Simulation summary

* 4H-SnS2 (P63mc), sheet, 2 layers: PBE+D3(BJ) cleaving energy 0.33 J m⁻²
* InSb3SeTe5 (Pm), sheet, 1 layer: SevenNet-0+D3(BJ) (machine-learned potential) cleaving energy 0.42 J m⁻²
* TiHf2S6 (C2/m), 2D slab, layer number N = 1: r2SCAN+D3(BJ) cleaving energy 0.35 J m⁻²
* gallium(II) sulfide (GaS) (P63mc), 2D slab, 2 ML: PBE+D3(BJ) cleaving energy 0.30 J m⁻²